First-principles data

BeCdGe2As4 (space group I-4), -1% uniaxial strain along [001] / r2SCAN (remark: without LO-TO splitting) / highest phonon wavenumber at q = 0 (without LO–TO splitting): 470 cm-1
orthorhombic C3 Ge3 Pb2 (space group Fmm2, No. 42) / LDA (remark: without LO-TO splitting) / highest phonon wavenumber at q = 0 (without LO–TO splitting): 627 cm-1
monoclinic Al1 Ga1 N2 (space group Cm, No. 8), under uniaxial strain of +1.5% in the [100] direction / PBEsol (remark: without LO-TO splitting) / highest phonon wavenumber at q = 0 (without LO–TO splitting): 694 cm-1
V5Ru (space group Cmmm), +1.5% biaxial strain in the (100) plane / HSE06 (remark: without LO-TO splitting) / highest phonon wavenumber at q = 0 (without LO–TO splitting): 307 cm-1